Simulation summary

- Ca3ZnO4 (space group Pmn21, orthorhombic): HSE06 hybrid DFT calculated max. energy gap near EF 3.984 eV, calculated E_LUMO − E_HOMO 3.984 eV
- 8H-ZnS: SCAN0 calculated max. energy gap near EF 4.376 eV, calculated E_LUMO − E_HOMO 4.376 eV [experiment: band gap 3.83 eV (8H)]
- InGa2Al2P5 (space group I-4m2), Se substituting for P (next to 2 Ga and 2 In), 10% Se: HSE06 hybrid DFT calculated max. energy gap near EF 1.889 eV, calculated E_LUMO − E_HOMO 0.000 eV
- Ca4TiN4 (space group P-1, triclinic): r²SCAN0 calculated max. energy gap near EF 3.428 eV, calculated E_LUMO − E_HOMO 3.428 eV